Sn2Sb2O4ICl (Amm2) by PBEsol (remark: doubtful: it relaxed to a cell whose proportions differ from the given one's by over 8%) → transverse acoustic velocity v$_{T}$ in polycrystalline form 2.063 km s⁻¹, θ$_{D}$ from elastic constants 254.9 K
CuRhZr$_{4}$ (Cmmm) by AM05 → theoretical band gap E$_{g}$ 0.00 eV
triclinic Ag2AlFeCl6I2 (P1, #1), 1 + 1 superlattice by MACE-MPA-0 (machine-learned potential) (remark: doubtful: it relaxed to a cell whose proportions differ from the given one's by over 8%) → V/N 36.6 Å³ per atom
AgCa$_{2}$Mg (P2$_{1}$/m) by PET-MAD-S 1.6 (machine-learned potential) → bulk modulus B 30 GPa
BaCoGeSr (Pm), 2/2 superlattice by PBEsol → ΔE$_{f}$ -0.25 eV per atom
zinc-blende Si$_{0.5}$Ge$_{0.5}$ by r²SCAN → G$_{H}$ 64.31 GPa, E$_{VRH}$ 154.0 GPa, elastic constant C$_{11}$ 149.1 GPa, elastic constant C$_{12}$ 52.79 GPa, elastic constant C$_{44}$ 78.07 GPa, polycrystalline Poisson's ratio ν (Hill average) 0.198
FeScSeSi (C2/m), 2/2 superlattice by SevenNet-l3i5 (machine-learned potential) → G$_{H}$ 36.08 GPa, E$_{VRH}$ 95.85 GPa, polycrystalline Poisson's ratio ν (Hill average) 0.328, longitudinal acoustic velocity (polycrystalline average) 5.195 km s⁻¹, transverse acoustic velocity v$_{T}$ in polycrystalline form 2.627 km s⁻¹, θ$_{D}$ from elastic constants 344.4 K
ordered Zr$_{0.5}$Ti$_{0.5}$Si$_{0.5}$Ge$_{0.5}$ (Pmm2), 2/2 superlattice by PBEsol → ΔE$_{f}$ -0.59 eV per atom